Task: estimate the DFT-PBE result for ZrGe₂ [Cmcm] (+1.2% uniaxial strain along [100]).
Answer: electronic DOS in a window of about ±0.2 eV centered on the Fermi energy 0.258 states/eV per atom

Q: What does DFT-PBE give for AuCuMn₂Sb₂ [Cm] (+0.5% uniaxial strain along [001])?
A: The cell volume per atom is 20.6 Å3/atom.

Q: What does DFT-PBE give for Na₂BiSbO₆ [R3]?
A: The a-axis length is 5.534 Å, the c-axis lattice parameter is 16.25 Å, the density is 5.466 g/cm3, the average nearest-neighbor distance ⟨d_NN⟩ is 2.109 Å, the shortest Bi–X distance (X in the first shell) is 2.131 Å and the longest center-to-vertex distance in the Bi coordination polyhedron is 2.169 Å.

Q: What does DFT-PBE give for LuCo₄B₄ [P4₂/nmc]?
A: The a-axis length is 4.977 Å and the c-axis lattice parameter is 6.913 Å.
Experiment gives LuCo4B4 (P42/nmc) a = 4.998, c = 6.947 Å (298 K).

Q: What does DFT-PBE give for AgCu₅I₆ [Pm] (-0.75% uniaxial strain along [010])?
A: The hole effective mass (harmonic mean over directions) is 0.435 m_0, the strain energy is 0.207 meV atom⁻¹ and the uniaxial stress σ (positive in tension) is -0.275 GPa.

Task: estimate the DFT-PBE result for Ta2NbVO10 [Pm].
Answer: cell volume per atom 13.8 Å3/atom

Task: estimate the PBE+D3(BJ) result for MgZn₆Se₇ [R3m] (remark: doubtful: it includes the strain energy of another functional's geometry).
Answer: formation energy per atom -0.65 eV per atom

Q: What does DFT-PBE give for Pt?
A: The elastic stiffness coefficient c44 is 61.75 GPa.
As measured, Pt (Fm-3m) has a C44 of 76.5 GPa (single crystal, 300 K).